Simulation summary

Within r2SCAN meta-GGA, Ir3Zn5 [Cmmm] is found to have a stiffness matrix element C11 of 229 GPa, a stiffness matrix element C12 of 187 GPa, a stiffness matrix element C13 of 154 GPa, a stiffness matrix element C22 of 264 GPa, a stiffness matrix element C23 of 151 GPa and a stiffness matrix element C33 of 273 GPa.
Within r2SCAN shifted to the HSE06 gap, barium cerium(IV) phosphate [C2/c] is found to have a long-wavelength refractive index of 1.91, an electronic contribution to the dielectric constant of 3.64, an index of refraction n for 589 nm light of 2.00, a long-wavelength refractive-index anisotropy of 0.105, a 589 nm birefringence of 0.148 and an Abbe value of 11.
Within r2SCAN meta-GGA, Y3Cu3Sb4 [I-43d] is found to have an EFG Vzz (Sb) of -16.6 ×10²¹ V/m², a (Vxx − Vyy)/Vzz at the Sb site of 0.00, a magnitude of the Sb quadrupole coupling constant of 218 MHz and a highest-frequency Sb NQR line of 65.5 MHz.
Within r2SCAN meta-GGA, LaAg2GeSi [I4mm] (remark: metallic, and in good metals electrons carry most of the heat) is found to have a bulk-to-shear modulus ratio of 1.73, a longitudinal sound velocity of 4.69 km/s, a shear-wave speed cs of 2.68 km/s, a Debye velocity of 2.98 km/s, a ΘD of 325 K and a minimum lattice thermal conductivity κ_min of 0.75 W/(m K).